Simulation summary

La2AcNi6B6C3 (space group Immm) / DFT-r2SCAN / formation energy from the elements: -0.4 eV per atom
LiBaAl3N4 (space group P42/m) / DFT-r2SCAN / ρ_calc: 4.30 g/cm³ / E_coh per atom: 5.01 eV per atom
tetragonal ordered Sr0.75Ca0.25O2 (space group P4/mmm) / DFT-r2SCAN / formation energy from the elements: -2.1 eV per atom
monoclinic HfNb3Se2(0 0 1) surface (space group Cm) / DFT-r2SCAN / surface energy σ: 0.5 J m-2